formula; space group; case; functional; remark; result
monoclinic Ti₆NbAl₅; P2/m, no. 10; at p = 8 GPa; GGA-PBEsol; -; density of states within about 0.4 eV of the Fermi energy 0.781 states/eV per atom
rhombohedral GeCl₃; R3̄, no. 148; at p = 1 GPa; r2SCAN+D3(BJ); -; atomic volume 27 Å3/atom
tetragonal Ba₃In₂O₆; I4/mmm, no. 139; under uniaxial strain of -0.75% in the [100] direction; PET-OMAD-S (machine-learned potential); -; "strain energy 0.191 meV/atom; stress along the uniaxial loading direction (positive for tension) -0.487 GPa"
Ti2CuAl; Pmmm; -; TPSS; doubtful: it includes the strain energy of another functional's geometry; formation energy per atom -0.2 eV/atom
trigonal RuAgF₆; P3̄1c, no. 163; -; r²SCAN; -; formation energy per atom -1.8 eV/atom
RbAlSe2O8; P-3m1; at 16 GPa; B1WC; -; computed band gap 5.3 eV
tetragonal Nb₂MoAu₂; I4/mmm, no. 139; -; PET-MAD-S 1.6 (machine-learned potential); -; atomic volume 17 Å3/atom
orthorhombic In₄AlP₄Sb; Imm2, no. 44; -; HSE; -; computed band gap 1.0 eV